First-principles data

DD-RSH-CAM run on GeSi3 in P-4m2, Na on Ge's site, an ordered alloy finished: Na–Si nearest-neighbour bond length for charge +1 = 2.69 Å, Δr(Na) from the lattice site, q = +1 = 0.78 Å, Na–Si nearest-neighbour bond length for charge 0 = 2.76 Å, Δr(Na) from the lattice site, q = 0 = 1.02 Å, Na–Si nearest-neighbour bond length for charge -1 = 2.73 Å, Δr(Na) from the lattice site, q = -1 = 1.02 Å
DD-RSH-CAM run on β-molybdenum disilicide, sodium interstitial defect (remark: the guest may have taken a host atom's site; this charge state isn't settled) finished: Na–Si nearest-neighbour bond length for charge -1 = 2.30 Å